First-principles data

Calculations on antifluorite Mg₂Ge (Fm3̄m, #225) with r2SCAN with independent particles and G0W0's gap, at 1064 nm yield a birefringence at 1064 nm, if that lies below the direct gap of 0.000 and a refractive index at 1064 nm, if that lies below the direct gap of 3.74. Calculations on SnSi (tin silicide) (F4̄3m, #216) with r2SCAN+rVV10 with independent particles and G0W0's gap, at 1064 nm yield a birefringence at 1064 nm, if that lies below the direct gap of 0.000 and a refractive index at 1064 nm, if that lies below the direct gap of 3.93. With r2SCAN with independent particles and G0W0's gap, at 1064 nm, we obtain for Sn₂TeSe (Pmn2₁, #31) a birefringence at 1064 nm, if that lies below the direct gap of 0.494 and a refractive index at 1064 nm, if that lies below the direct gap of 4.50. Calculations on NaLi₂LaAs₂ (sodium lithium lanthanum arsenide) (P3̄m1, #164) with r2SCAN with independent particles and G0W0's gap, at 1064 nm yield a birefringence at 1064 nm, if that lies below the direct gap of 0.022 and a refractive index at 1064 nm, if that lies below the direct gap of 3.19.